1. GeS2Se2Si [P1], P1 order with 58% unlike pairs: PBE+D3 (remark: doubtful: it includes the strain energy of another functional's geometry) total energy minus that of the C2 configuration in which 67% of pairs are unlike 0.828 meV atom⁻¹